crystal & space group & theory & remark & energy of mixing from Sr4RhAu and Ba4RhAu in the P4/mmm structure [meV/atom] \\
\hline
BaSr$_3$RhAu & Pmm2, no. 25 & r2SCAN meta-GGA & doubtful: the cell and its end members may not have kept one structure & 2.329 \\